Calculated properties

Crystal; Case; Theory; Remark; Result
monolayer ZrSe2 on a polar monolayer of α-In2Se3-type Al2Se3; 1×1 on 1×1 cells, the polar layer strained to fit, the polar layer's dipole towards ZrSe2, which lies on its fourfold side; HSE06 on r²SCAN+rVV10 geometries; not checked against measurements; "VB offset (positive when the ZrSe2 edge lies above the polar layer's) -0.863 eV; ZrSe2 VB edge position relative to E_vac below the polar layer -8.064 eV; conduction-band offset (CBO) of ZrSe2 with respect to the polar layer -2.097 eV; E_CB of ZrSe2 on the vacuum scale (zero in the vacuum beneath the polar layer) -6.872 eV"
monolayer boron phosphide on a polar monolayer of CuInP2Se6; 2×2 on 1×1 cells, the polar layer strained to fit, the polar layer's dipole away from boron phosphide, which lies on its side without the Cu; rev-vdW-DF2; not checked against measurements; "valence band offset (boron phosphide's edge minus the polar layer's) 0.398 eV; valence band edge of boron phosphide relative to the vacuum below the polar layer -5.132 eV; conduction band offset (boron phosphide's edge minus the polar layer's) 0.456 eV; conduction band edge of boron phosphide relative to the vacuum below the polar layer -4.201 eV"